Simulation summary

| Formula | Symmetry | Case | observed | Method | Remark | Result |
|---|---|---|---|---|---|---|
| NbAuAl | No. 107 | - | - | HSE06 hybrid DFT | - | calculated Eg 0.00 eV |
| Ca10CuAg | I4/mmm | -2.4% biaxial strain in the (110) plane | - | r2SCAN+rVV10 | - | cell volume per atom 34.4 Å³ per atom |
| gamma-H₂CdO₂ | - | +3% equibiaxial strain in (001) | - | evGW@r2SCAN | - | calculated Eg (direct) 4.649 eV |
| Ti₇TaC₄ | No. 160 | - | - | HSE06 hybrid DFT | - | calculated Eg 0.00 eV |
| AlAsSnSe | No. 156 | - | - | HSE06+D3 | - | calculated Eg (direct) 1.269 eV |
| chalcopyrite cadmium germanium diarsenide | No. 122 | - | - | SCAN | - | cell volume per atom 25.2 Å³ per atom |
| CuInPbTe₃Se | No. 1 | - | - | r2SCAN meta-GGA | without LO-TO splitting | highest optical phonon frequency at Γ 190 cm^-1 |
| LaTeBr | No. 129 | - | - | HSE06 hybrid DFT | - | calculated Eg (direct) 1.178 eV |
| Mg₂PtAuGa | No. 15 | - | - | r2SCAN meta-GGA | - | ΔHf -0.64 eV per atom |
| Ba₂OsBiO₆ | No. 148 | 3 GPa | - | HISS | not the ground state; without LO-TO splitting | highest optical phonon frequency at Γ 810 cm^-1 |
| LaYRhCu | No. 38 | - | - | DFT (PBEsol) | - | K0 79 GPa |
| NbWB | No. 63 | - | - | TM | - | cell volume per atom 12.8 Å³ per atom |
| Ba₂Al₃InSe₄Te₄ | No. 6 | - | - | r2SCAN meta-GGA | - | average electron effective mass 0.49 m_0 |
| IrPTe | No. 29 | - | - | r2SCAN0 | - | calculated Eg (direct) 2.909 eV |
| ZrPtZn | No. 189 | in the ZrPtAl lattice | - | PBEsol+SOC | - | calculated Eg 0.00 eV |
| nickel monoaluminide | No. 12 | - | NiAl (CsCl structure, Pm-3m): band gap 0 eV (metallic, no gap) | r2SCAN meta-GGA | - | calculated Eg 0.00 eV |